Simulation summary

Within r2SCAN+U, IrMn₂Ba₃O₉ [R3̄m, rhombohedral] is found to have a magnitude of the Ir spin magnetic moment with spin-orbit coupling of 0.19 μ_B.
Within r2SCAN+rVV10 with HSE06 band edges, a rhombohedral TlBiS₂(0001)/rhombohedral Al₂O₃(0001) stack (remark: this method missed its lab check) is found to have a conduction band offset ΔE_c (positive if lower in Al₂O₃) of -4.71 eV.
Tl2AgU2S6 [C2/m] was studied in r2SCAN+rVV10, where its U 5f orbital occupancy per atom equals 2.8, its occupied U 5f band center relative to the Fermi level equals -1.38 eV, its S 3p orbital occupancy per atom equals 4.4 and its occupied S 3p band center relative to the Fermi level equals -3.06 eV.
Within r2SCAN meta-GGA, the 193Ir Mössbauer parameters of Ir₃ScB₄ [P6₃/m, hexagonal] is found to have a QS(Ir) of 2.67 mm/s, an electric field gradient V_zz at Ir of 16.1 ×10²¹ V/m² and a (V_xx − V_yy)/V_zz at the Ir site of 0.67.
Within r2SCAN meta-GGA, the 197Au Mössbauer parameters of AuPd₄Co [Pmmm, orthorhombic] is found to have a QS(Au) of -0.38 mm/s, an electric field gradient V_zz at Au of -3.23 ×10²¹ V/m² and a (V_xx − V_yy)/V_zz at the Au site of 0.84.
AuY₄TeSe₂ [P2/m, monoclinic] was studied in r2SCAN+rVV10, where its electric field gradient V_zz at Au equals -24.7 ×10²¹ V/m², its (V_xx − V_yy)/V_zz at the Au site equals 1, its magnitude of the Au quadrupole coupling constant equals 326 MHz and its highest zero-field quadrupole resonance frequency of the Au nuclei equals 188 MHz.
GaPO₃S [P1, triclinic] (for T = 600 K) was studied in r2SCAN meta-GGA, where its lattice thermal conductivity along the a axis equals 3.5 W m⁻¹ K⁻¹, its b-axis lattice thermal conductivity equals 4.0 W m⁻¹ K⁻¹ and its lattice thermal conductivity along the c axis equals 4.7 W m⁻¹ K⁻¹.
The 197Au Mössbauer parameters of AlAu₂MgSr [I4̄m2, tetragonal] was studied in r2SCAN meta-GGA, where its QS(Au) equals 1.97 mm/s, its electric field gradient V_zz at Au equals 18.4 ×10²¹ V/m² and its (V_xx − V_yy)/V_zz at the Au site equals 0.27.
Within r2SCAN meta-GGA, Pt₂Co₂O₇ [Fd3̄m, cubic] is found to have a Curie transition temperature of 188 K, a magnon stiffness constant D of 273 meV Å² and an exchange stiffness coefficient of 3.8 pJ/m.
Within r2SCAN with HSE06 band edges, a substitutional lanthanum impurity at the barium site (La_Ba) in WBaTeO₅F₂ [P2₁/c, monoclinic] (optimal growth conditions for forming the defect) (remark: further charges may be stable) is found to have a charge-state +1 formation energy (E_F at the VB maximum) of -1.56 eV and a charge-state 0 formation energy (E_F at the VB maximum) of 1.71 eV.
Within r2SCAN meta-GGA, the 193Ir Mössbauer parameters of In₂IrSm [Cmcm, orthorhombic] is found to have a QS(Ir) of 1.91 mm/s, an electric field gradient V_zz at Ir of 11.5 ×10²¹ V/m² and a (V_xx − V_yy)/V_zz at the Ir site of 0.71.
Within HSE06 hybrid DFT, a substitutional oxygen impurity at the arsenic site (O_As) in CuCaAs [P6₃/mmc, hexagonal] is found to have a (0/+) donor level above the valence band of 0.04 eV, a (0/+) donor level below the conduction band of 0.48 eV, a (-/0) acceptor level above the valence band of 0.04 eV and a (-/0) acceptor level below the conduction band of 0.48 eV.
Within r2SCAN + SOC, NbMnFeGe [F-43m] is found to have a MAE density of -0.28 MJ/m³ and a MCA energy of -0.048 meV per magnetic atom.
Rh₂LaSrO₆ [Imm2, orthorhombic] was studied in HSE06 hybrid DFT, where its largest sphere-integrated Rh moment magnitude equals 0.55 μ_B.
Within r2SCAN+rVV10, Au₂PuCsSb₂ [P3̄m1, trigonal] is found to have a Cs 5p orbital occupancy per atom of 6.0, an occupied Cs 5p band center relative to the Fermi level of -9.48 eV, a Pu 6d orbital occupancy per atom of 2.3, a Pu 5f orbital occupancy per atom of 5.4, an occupied Pu 5f band center relative to the Fermi level of -1.22 eV and an Au 5d orbital occupancy per atom of 9.6.
Within r2SCAN + SOC, holes in C16H8Cl2Cu2N4O2 [P-1] (remark: The undoped crystal's own electrons and holes change the coefficient by 10 μV/K or more up to 10¹⁹ per cm³ at 300 K, up to 10²⁰ at 600 K and up to 10²¹ at 900 K, and the second set's often at heavier doping and lower temperature too. Those values hang on the gap, and on giving electrons and holes the same relaxation time. r2SCAN usually makes a gap too narrow. HSE06 gives these bands a gap of 0.80 eV; The holes are so heavy that they may hop rather than move in bands, which the calculation assumes) is found to have a Seebeck coefficient at 300 K and a carrier concentration of 1e+18 cm⁻³ of 17 μV/K.
Within r2SCAN meta-GGA, Al₁₀Mn₂Hf [Cmcm, orthorhombic] is found to have an average net Bader charge per Mn atom of -3.51 e and an average net Bader charge per Al atom of 0.57 e.
Within r2SCAN + SOC, Ti2Co2Zn [P4/mbm] is found to have a MAE density of -0.35 MJ/m³ and a MCA energy of -0.073 meV per magnetic atom.
Within r2SCAN+rVV10, AuRb₂SbS₄ [Pbcm, orthorhombic] is found to have an electric field gradient V_zz at Au of -55.7 ×10²¹ V/m², a (V_xx − V_yy)/V_zz at the Au site of 0.04, a magnitude of the Au quadrupole coupling constant of 737 MHz and a highest zero-field quadrupole resonance frequency of the Au nuclei of 369 MHz.
The 197Au Mössbauer spectrum of Sr6RhAu2 [P21/c] was studied in r2SCAN meta-GGA, where its QS(Au) equals 1.00 mm/s, its electric field gradient V_zz at Au equals 8.38 ×10²¹ V/m² and its (V_xx − V_yy)/V_zz at the Au site equals 0.91.
AuCuCs₂Cl₆ [I4/mmm, tetragonal] was studied in r2SCAN+rVV10 shifted to the HSE06 gap, where its direct absorption coefficient at 589 nm equals 35 per μm.
AuPt₅ [P4/mmm, tetragonal] was studied in r2SCAN meta-GGA, where its elastic constant C44 equals 61.8 GPa.
Fe₃W [Immm, orthorhombic] was studied in r2SCAN + SOC, where its tungsten orbital moment m_orb for S ∥ c equals 0.053 μ_B and its W orbital moment for magnetization along the a axis equals 0.011 μ_B.
GaMnV [P6₃/mmc, hexagonal] was studied in r2SCAN + SOC, where its MAE density equals -0.075 MJ/m³, its MCA energy equals -0.0099 meV per magnetic atom and its μ₀M_spin equals 0.41 T.